Computed values

K₃LaBr₆ (space group No. 148), Na substituting for K (site 1 of 2), 1 out of 12 by DFT-r2SCAN → ΔE_sub 0.52 eV
Co20Al3B6 (space group Fm-3m), S substituting for B, 1 in 6 by DFT-r2SCAN → DOS near EF (about ±0.4 eV) 0.804 states/eV per atom, spin polarization near the Fermi level -49.18 %, net spin magnetisation per cell 22.02 μ_B, highest spin magnetic moment among all atomic sites 1.516 μ_B
Pd₈Al (space group No. 139), (001) surface, 5.8 Å thin film by DFT-r2SCAN → surface formation energy 1.76 J m⁻²
Ru2Co3NiAl6 (space group Pmmm), neutral Al-on-Co antisite (site 1 of 2), 24-atom cell by BEEF-vdW → DOS near EF (about ±0.4 eV) 0.405 states/eV per atom, spin polarization near the Fermi level -0.07 %, net spin magnetisation per cell 1.132 μ_B, highest spin magnetic moment among all atomic sites 0.415 μ_B